Calculated properties

With DFT (PBEsol), we obtain for Hf$_{3}$V [Fm$\bar{3}$m, #225] (remark: doubtful: the cell and its end members may not have kept one structure) an enthalpy of mixing ΔH$_{mix}$ with respect to pure Im$\bar{3}$m vanadium and Im$\bar{3}$m hafnium of 107.0 meV/atom. With MS2, we obtain for HfV3 [Fm-3m] (remark: doubtful: it includes the strain energy of another functional's geometry) an enthalpy of mixing ΔH$_{mix}$ with respect to pure Im$\bar{3}$m vanadium and Im$\bar{3}$m hafnium of 128.7 meV/atom.